Calculated properties

compound  space group  theory  result
RuVNbTa  P4mm  DFT-r2SCAN  field gradient Vzz (Ta) -1.00 ×10²¹ V/m²; field gradient's asymmetry (Ta) 0.00; quadrupole coupling size (Ta) 77.0 MHz; highest NQR line (Ta) 16.5 MHz; field gradient Vzz (Nb) -0.49 ×10²¹ V/m²; field gradient's asymmetry (Nb) 0.00
NbTi3N4  Pm-3m  DFT-r2SCAN  field gradient Vzz (Ti) -0.32 ×10²¹ V/m²; field gradient's asymmetry (Ti) 0.00; quadrupole coupling size (Ti) 1.93 MHz; highest NQR line (Ti) 0.414 MHz; field gradient Vzz (Nb) 0.00 ×10²¹ V/m²
Sr2BaPo3  P-3m1  r2SCAN+rVV10  field gradient Vzz (Ba) -1.23 ×10²¹ V/m²; field gradient's asymmetry (Ba) 0.00; quadrupole coupling size (Ba) 7.04 MHz; highest NQR line (Ba) 3.52 MHz; field gradient Vzz (Sr) 0.31 ×10²¹ V/m²; field gradient's asymmetry (Sr) 0.00
W2Mn3Co  R-3m  DFT-r2SCAN  field gradient Vzz (Co) -0.96 ×10²¹ V/m²; field gradient's asymmetry (Co) 0.16; quadrupole coupling size (Co) 9.77 MHz; highest NQR line (Co) 2.09 MHz
C10H12Cl4CoN2  P-1  r2SCAN+rVV10  field gradient Vzz (Co) -0.82 ×10²¹ V/m²; field gradient's asymmetry (Co) 0.90; quadrupole coupling size (Co) 8.38 MHz; highest NQR line (Co) 1.64 MHz
C10H8F3NO3S  P21  r2SCAN+rVV10  field gradient Vzz (N) -9.81 ×10²¹ V/m²; field gradient's asymmetry (N) 0.22; quadrupole coupling size (N) 4.85 MHz; highest NQR line (N) 3.91 MHz; field gradient Vzz (S) -20.3 ×10²¹ V/m²; field gradient's asymmetry (S) 0.36
Sr2Ag4GeSb3  P-4m2  r2SCAN+rVV10  field gradient Vzz (Sr) 2.11 ×10²¹ V/m²; field gradient's asymmetry (Sr) 0.18; quadrupole coupling size (Sr) 15.6 MHz; highest NQR line (Sr) 2.59 MHz; field gradient Vzz (Ge) -16.9 ×10²¹ V/m²; field gradient's asymmetry (Ge) 0.00
NbTa2U3C6  C2/m  DFT-r2SCAN  field gradient Vzz (Ta) -9.69 ×10²¹ V/m²; field gradient's asymmetry (Ta) 0.02; quadrupole coupling size (Ta) 743 MHz; highest NQR line (Ta) 159 MHz; field gradient Vzz (Nb) -4.29 ×10²¹ V/m²; field gradient's asymmetry (Nb) 0.01
ThIr2Zn2  P4/mmm  DFT-r2SCAN  field gradient Vzz (Th) 40.3 ×10²¹ V/m²; field gradient's asymmetry (Th) 0.00; quadrupole coupling size (Th) 3028 MHz; highest NQR line (Th) 908 MHz; field gradient Vzz (Zn) 11.1 ×10²¹ V/m²; field gradient's asymmetry (Zn) 0.41
Y2BC2  I4/mmm  DFT-r2SCAN  field gradient Vzz (C) -0.93 ×10²¹ V/m²; field gradient's asymmetry (C) 0.00
Pt2MgCaGe2  P-3m1  DFT-r2SCAN  field gradient Vzz (Ca) -0.66 ×10²¹ V/m²; field gradient's asymmetry (Ca) 0.00; quadrupole coupling size (Ca) 0.654 MHz; highest NQR line (Ca) 0.140 MHz; field gradient Vzz (Mg) 0.84 ×10²¹ V/m²; field gradient's asymmetry (Mg) 0.00
AuNaPo  Pnma  r2SCAN+rVV10  field gradient Vzz (Na) 0.195 ×10²¹ V/m²; field gradient's asymmetry (Na) 0.94; quadrupole coupling size (Na) 0.491 MHz; highest NQR line (Na) 0.280 MHz; field gradient Vzz (Po) -80.7 ×10²¹ V/m²; field gradient's asymmetry (Po) 0.88
Sn2Ta2ZrHf  I4mm  DFT-r2SCAN  field gradient Vzz (Hf) -17.7 ×10²¹ V/m²; field gradient's asymmetry (Hf) 0.00; quadrupole coupling size (Hf) 1439 MHz; highest NQR line (Hf) 308 MHz; field gradient Vzz (Zr) -7.11 ×10²¹ V/m²; field gradient's asymmetry (Zr) 0.00
Ru3Fe3MgP4  P-6m2  DFT-r2SCAN  field gradient Vzz (Mg) 0.51 ×10²¹ V/m²; field gradient's asymmetry (Mg) 0.05; quadrupole coupling size (Mg) 2.45 MHz; highest NQR line (Mg) 0.735 MHz; field gradient Vzz (Fe) 4.55 ×10²¹ V/m²; field gradient's asymmetry (Fe) 0.76
KSmS2  R-3m  r2SCAN+rVV10  field gradient Vzz (K) -1.53 ×10²¹ V/m²; field gradient's asymmetry (K) 0.00; quadrupole coupling size (K) 2.23 MHz; highest NQR line (K) 1.11 MHz; field gradient Vzz (S) 0.05 ×10²¹ V/m²; field gradient's asymmetry (S) 0.00
FeGe3  P-1  DFT-r2SCAN  field gradient Vzz (Fe) 2.47 ×10²¹ V/m²; field gradient's asymmetry (Fe) 0.57
Ga4EuNa  P-6m2  DFT-r2SCAN  field gradient Vzz (Na) 0.11 ×10²¹ V/m²; field gradient's asymmetry (Na) 0.03; quadrupole coupling size (Na) 0.267 MHz; highest NQR line (Na) 0.134 MHz; field gradient Vzz (Eu) 4.46 ×10²¹ V/m²; field gradient's asymmetry (Eu) 0.04
Be3Cd4Si3O12S  P-43n  DFT-r2SCAN  field gradient Vzz (Si) 0.32 ×10²¹ V/m²; field gradient's asymmetry (Si) 0.00; field gradient Vzz (O) -5.20 ×10²¹ V/m²; field gradient's asymmetry (O) 0.74; quadrupole coupling size (O) 3.22 MHz; highest NQR line (O) 0.889 MHz
AgRaBr3  C2/m  r2SCAN+rVV10  field gradient Vzz (Ag) -4.69 ×10²¹ V/m²; field gradient's asymmetry (Ag) 0.92; field gradient Vzz (Ra) -13.8 ×10²¹ V/m²; field gradient's asymmetry (Ra) 0.80
Pb2BaSb2  R-3m  r2SCAN+rVV10  field gradient Vzz (Ba) 0.10 ×10²¹ V/m²; field gradient's asymmetry (Ba) 0.00; quadrupole coupling size (Ba) 0.599 MHz; highest NQR line (Ba) 0.299 MHz; field gradient Vzz (Pb) -2.63 ×10²¹ V/m²; field gradient's asymmetry (Pb) 0.00
Na2CsBO3  Pmmn  DFT-r2SCAN  field gradient Vzz (Cs) -14.6 ×10²¹ V/m²; field gradient's asymmetry (Cs) 0.05; quadrupole coupling size (Cs) 1.21 MHz; highest NQR line (Cs) 0.259 MHz; field gradient Vzz (Na) 0.72 ×10²¹ V/m²; field gradient's asymmetry (Na) 0.76
NiBiTeO6  P-31c  r2SCAN+U  field gradient Vzz (Bi) -9.78 ×10²¹ V/m²; field gradient's asymmetry (Bi) 0.00; quadrupole coupling size (Bi) 99.8 MHz; highest NQR line (Bi) 16.6 MHz; field gradient Vzz (Ni) -0.08 ×10²¹ V/m²; field gradient's asymmetry (Ni) 0.00
AlVNb6  Cmmm  DFT-r2SCAN  field gradient Vzz (V) 3.25 ×10²¹ V/m²; field gradient's asymmetry (V) 0.30; quadrupole coupling size (V) 4.09 MHz; highest NQR line (V) 0.868 MHz; field gradient Vzz (Al) -1.00 ×10²¹ V/m²; field gradient's asymmetry (Al) 0.10
Zn3ScLa2  P63/mmc  DFT-r2SCAN  field gradient Vzz (La) 9.47 ×10²¹ V/m²; field gradient's asymmetry (La) 0.00; quadrupole coupling size (La) 47.2 MHz; highest NQR line (La) 10.1 MHz; field gradient Vzz (Sc) -0.45 ×10²¹ V/m²; field gradient's asymmetry (Sc) 0.00